PBEsol run on Ge3Sn5 in Fmm2, #42 finished: heat of formation = 0.0 eV per atom
SevenNet-0 (machine-learned potential) run on Fe2NiB2 in P4/mbm, #127 finished: heat of formation = -0.3 eV per atom
r2SCAN run on AuCu2Al in P4/mmm, #123 finished: heat of formation = -0.2 eV per atom
OFR2 run on BaHgCu2P2 in P-3m1, #164 finished: heat of formation = -0.3 eV per atom
PBEsol run on SrCo3 in R-3m finished: heat of formation = 0.2 eV per atom
mBEEF run on MoPt3Si5 in P3m1 finished: heat of formation = -0.3 eV per atom
r2SCAN run on HfTaGaC in P-3m1, #164 finished: heat of formation = -0.7 eV per atom
PET-OMAD-S (machine-learned potential) run on In5Al2N3Sb4 in R3m finished: heat of formation = 0.2 eV per atom
SCAN+rVV10 run on LuNbN2 in P63/mmc, #194 finished: heat of formation = -1.8 eV per atom
LDA run on Nb2NiAl3 in P63/mmc, #194 (remark: doubtful: it includes the strain energy of another functional's geometry) finished: heat of formation = -0.5 eV per atom
PET-OMAD-S (machine-learned potential) run on CaIn2GeCl6 in R3, #146 finished: heat of formation = -1.3 eV per atom
LAK run on YSc2In2N5 in C2/c, #15 (remark: doubtful: it includes the strain energy of another functional's geometry) finished: heat of formation = -1.2 eV per atom
HSE06 run on RhSn2 in Fm-3m, #225 finished: heat of formation = -0.5 eV per atom
r2SCAN run on Au3In2 in P-3m1 finished: heat of formation = -0.2 eV per atom
r2SCAN run on KHfS2 in R-3m, #166 finished: heat of formation = -1.7 eV per atom
OFR2 run on Mo2Cr2C3 in C2/m, #12 finished: heat of formation = -0.1 eV per atom
r2SCAN run on Au2CuIn in I4/mmm, #139 finished: heat of formation = -0.1 eV per atom
BEEF-vdW run on Pt5NiZn4 in P4/mmm, #123 finished: heat of formation = -0.4 eV per atom
PET-OMat-S (machine-learned potential) run on AuCuIn2Bi4 in P3m1 finished: heat of formation = 0.1 eV per atom
PBEsol run on UPtP2 in P4/nmm, #129 finished: heat of formation = -0.8 eV per atom
HSE06 run on Ta3MnO8 in Cm, #8 (remark: not the ground state; doubtful: it includes the strain energy of another functional's geometry) finished: heat of formation = -2.7 eV per atom
LDA run on KInBr3 in R3, #146 finished: heat of formation = -1.4 eV per atom
MACE-MPA-0+D3(BJ) (machine-learned potential) run on BaAg2SiTe3Se in Cmm2 finished: heat of formation = -0.5 eV per atom
LDA run on Pb3Cd2S5 in C2/m (remark: doubtful: it includes the strain energy of another functional's geometry) finished: heat of formation = -0.6 eV per atom